With r2SCAN, we obtain for VSi2 (P6222, hexagonal) (C40-type structure, tensile axis [0001], uniaxial stress state) (remark: run without spin, though a magnetic state lies lower at the highest stress) a d(Si–Si) (most elongated Si–Si bond, tensile strain ε = 12.5%) of 2.686 Å, a d(Si–Si) (most elongated Si–Si bond, tensile strain ε = 15%) of 2.732 Å, a d(Si–Si) (most elongated Si–Si bond, tensile strain ε = 17.5%) of 2.779 Å, a d(Si–Si) (most elongated Si–Si bond, tensile strain ε = 20%) of 2.825 Å, a d(Si–Si) (most elongated Si–Si bond, tensile strain ε = 22.5%) of 2.872 Å and a d(Si–Si) (most elongated Si–Si bond, tensile strain ε = 25%) of 2.919 Å.